| Crystal | Space group | Case | Functional | Computed E_gap [eV] | measured |
|---|---|---|---|---|---|
| tetragonal Cu₂NF | P4̄m2, no. 115 | uniaxial strain ε = +1.2% along [110] | PBE | 0.00 | - |
| trigonal ordered In₀.₅Al₀.₅N | P3m1, no. 156 | - | HSEsol | 2.05 | In0.5Al0.5N (alloy, wurtzite, P63mc): optical gap 2.56 eV (film, sputtered on sapphire, degenerate n-type 10^20-10^21 cm-3, Burstein-Moss shifted) |